Computed values

According to r2SCAN, Si: silicon with 1 B and 2 O added, and 2 Si removed, in charge state −1, structure e8f84a has a net change in energy since the start of -0.32 eV.